Simulation summary

Task: estimate the DFT-LDA result for the cotunnite-type MnF2 (010) surface (10.5 Å film) (remark: not the ground state).
Answer: net magnetic moment 1.7 μB/atom

Task: estimate the r2SCAN+rVV10 result for MoVPt2Se8 (space group P2) (remark: doubtful).
Answer: net magnetic moment 0.1 μB/atom

Q: What does DFT-LDA give for Pt6Ir4AlCo (space group Amm2) (remark: not the ground state)?
A: The net magnetic moment is 0.2 μB/atom.

Q: What does r2SCAN meta-GGA give for D019 MoCo3 (space group P63/mmc)?
A: The net magnetic moment is 0.4 μB/atom.

Q: What does MS0 give for the SrCrF6 (11-20) surface (space group R-3m) (3.6 Å film)?
A: The net magnetic moment is 0.2 μB/atom.

Q: What does rVV10 give for a nanosheet of NbMoS3Se (space group Cm) (2 layers)?
A: The net magnetic moment is 0.0 μB/atom.

Task: estimate the DFT (PBEsol) result for the MoMn2Al (110) surface (space group P4/mmm) (4.2 Å film) (remark: doubtful).
Answer: net magnetic moment 0.8 μB/atom

Task: estimate the HSE06 hybrid DFT result for the (010) surface of Rb2NaMnO4 (space group P21/m) (11.9 Å film).
Answer: net magnetic moment 0.2 μB/atom